1. otherwise clean Si(001)-2×1, reaction Cl* + H* → HCl(g) (recombinative desorption) at neighbouring atoms of two dimers in one row (Si-Cl and C-H), 2.36 nm² cell: HSE06-D3(BJ)//r²SCAN+rVV10 (remark: r2SCAN+rVV10 missed its lab check on barriers; a higher saddle may lie on the way; a state with two lone dangling bonds may have a lower, spin-polarized form; other bonds change too; the surface rearranged as it relaxed) activation barrier 2.62 eV, reverse barrier (from the adsorbed products) 0.06 eV, overall barrier (largest rise from any state to a later one, desorption included) 2.85 eV
2. SiOCH model surface of methylated a-SiO$_2$ (2.8 Si-CH$_3$/nm², 1.4 OH/nm²), reaction O-H* + Hf(NO3)4 → O-Hf(NO3)3* + HNO3, 1.45 nm² periodic slab model: optB88-vdW//r²SCAN+rVV10 (remark: r2SCAN+rVV10 missed its lab check on barriers; one patch of a glass that a learned potential made; the saddle covers only an earlier part of the step; the slab may have a lower form) activation barrier (from the adsorbed state) 0.41 eV, transition-state energy (relative to the separated reactants) -0.78 eV
3. Pt(111) with 8.4 F per nm² on its terrace, etch step *PtF3 + *F → PtF4(g) (the Pt is an adatom, and takes F from the terrace), 1.07 nm² cell: r²SCAN+rVV10 (remark: not checked against measurements; a higher saddle may lie on the way; its electronic state is in doubt) activation barrier 0.58 eV
4. H-terminated Si(111) with one H per top-layer Si atom, etch step (*Si)3SiH + HF(g) → (*Si)2SiHF + *SiH (HF breaking the Si-Si back bond), in-plane supercell area: 1.15 nm2: HSE06-D3(BJ)//r²SCAN+rVV10 (remark: r2SCAN+rVV10 missed its lab check on barriers) activation barrier (from the adsorbed state) 2.02 eV, transition-state energy (relative to the separated reactants) 1.88 eV, reverse barrier 2.01 eV
5. noncrystalline Al$_2$O$_3$ having OH at an areal density of 7.2 per nm², plus the surface species produced by Ru(dmbd)(CO)$_3$ → Ru(dmbd)(CO)$_2$* + CO, reaction Ru(dmbd)(CO)2* + H2 → Ru(dmbd)(CO)2(H2) (which leaves the surface), 1.11 nm² periodic slab model: HSE06-D3(BJ)//r²SCAN+rVV10 (remark: not checked against measurements; one patch of a glass that a learned potential made; the slab has a lower form) activation barrier (from the adsorbed state) 0.75 eV, transition-state energy (relative to the separated reactants) 0.62 eV, reaction energy (from the separated reactants to the adsorbed products) 0.03 eV, reaction energy (from the separated reactants to the separated products) 0.85 eV, desorption energy of the gaseous product 0.82 eV
6. Ge(110) surface with each topmost Ge atom bonded to one H atom, etch step (*Ge)(*GeH)2GeH + H2O(g) → (*Ge)(*GeH)2Ge(OH) + H2(g) (H2O replacing H), lateral cell size: 1.36 nm²: r²SCAN+rVV10 (remark: this method missed its lab check on barriers) activation barrier (from the adsorbed state) 1.75 eV, transition-state energy (relative to the separated reactants) 1.61 eV, reverse barrier (from the adsorbed products) 1.71 eV, overall barrier (largest rise from any state to a later one, desorption included) 1.75 eV
7. β-Si$_3$N$_4$(0001) terminated with 6.0 NH$_2$ and 6.0 NH groups per nm², reaction N-SiH3* + NH3 + NH3 → N-SiH2(NH2)* + H2 + NH3 (co-reactant's ligand exchange; following N-H* + SiH3(NiPr2) → N-SiH3* + HNiPr2; the grafted Si is bonded to one NH of the surface), 1.50 nm² simulation cell: ωB97M-V//r²SCAN+rVV10 with a CCSD(T) cluster correction (remark: r2SCAN+rVV10 missed its lab check on barriers) activation barrier (from the adsorbed state) 1.40 eV, transition-state energy (relative to the separated reactants) 0.73 eV, reverse barrier (from the adsorbed products) 1.62 eV
8. a-HfO$_2$ slab with 6.7 surface OH per nm², reaction aniline → aniline* (which only swaps a proton with the surface), 1.19 nm² periodic slab model: r²SCAN+rVV10 (remark: this method missed its lab check on barriers; one patch of a glass that a learned potential made; the saddle may be that of another motion; the step only swaps a proton, and leaves the molecule whole) activation barrier (from the adsorbed state) 1.13 eV, transition-state energy (relative to the separated reactants) -0.26 eV
9. H-covered Si(001)-2×1, with its top layer of Ge, reaction H* + H* → H2(g) (recombinative desorption) at the two atoms of one dimer (Ge-H and Ge-H), 2.36 nm² simulation cell: ωB97M-V//r²SCAN+rVV10 (remark: r2SCAN+rVV10 missed its lab check on barriers) activation barrier 2.61 eV, reverse barrier (from the adsorbed products) 1.04 eV
10. fluorinated β-Ga$_2$O$_3$(010), θ(F) = 11.6 nm⁻², ligand transfer F* + HI → I* + HF, which hands I to a top Ga atom (originally bonded to 3 F and 2 O), in-plane supercell area: 1.37 nm2: ωB97M-V//r²SCAN+rVV10 (remark: r2SCAN+rVV10 missed its lab check on barriers; a higher saddle may lie on the way; the saddle covers only a later part of the step; the saddle may be that of another motion; the surface is metastable, as it has a lower form) activation barrier (from the start of the path) 0.06 eV, transition-state energy (relative to the separated reactants) -0.71 eV
11. unpassivated Mo(110) surface, reaction NMe2* + H* → HNMe2 (ligand's removal by adsorbed hydrogen; following HNMe2 → NMe2* + H*), 1.12 nm² simulation cell: rev-vdW-DF2//r²SCAN+rVV10 (remark: not checked against measurements) activation barrier 1.61 eV, overall barrier (largest rise from any state to a later one, desorption included) 2.10 eV
12. NiO(100) at zero adsorbate coverage, etch step CHF3(g) → CHF2 (near the surface, with no covalent bond to it) + F (on 1 Ni) (CHF3 breaking its C-F bond), in-plane supercell area: 1.38 nm2: HSE06-D3(BJ)//r²SCAN+rVV10 (remark: not checked against measurements; its electronic state is in doubt; no Hubbard U) activation barrier (from the adsorbed state) 3.45 eV, transition-state energy (relative to the separated reactants) 3.17 eV, reverse barrier 0.08 eV, overall barrier (largest rise from any state to a later one) 3.45 eV
13. hydrogen-terminated Si(001)-2×1 surface with one gallium atom just beneath the reaction site, reaction H* + H* → H2(g) (recombinative desorption) at the two atoms of one dimer (Si-H and Si-H), 2.36 nm² simulation cell: r²SCAN+rVV10 (remark: this method missed its lab check on barriers) activation barrier 1.98 eV, reverse barrier (from the adsorbed products) 0.58 eV
14. hydroxylated wurtzite ZnO(0001), with 5.6 bridging OH per nm², reaction O-H* + InEt3 → O-InEt2* + C2H6 (first ligand exchange), 1.08 nm² cell: RPBE//r²SCAN+rVV10 (remark: r2SCAN+rVV10 missed its lab check on barriers; the polar slab has an unscreened field) activation barrier (from an intermediate) 1.01 eV, transition-state energy (relative to the separated reactants) 0.52 eV, reverse barrier (from the adsorbed products) 1.21 eV
15. hydroxylated monoclinic ZrO2(-111), with 4.5 bridging OH per nm², reaction EtOH → OEt* + H* (by O-H scission; EtOH = ethanol), 1.33 nm² cell: HSE06-D3(BJ)//r²SCAN+rVV10 (remark: r2SCAN+rVV10 missed its lab check on barriers; a lower path may exist; includes a rearrangement of the surface) activation barrier (from the adsorbed state) 0.47 eV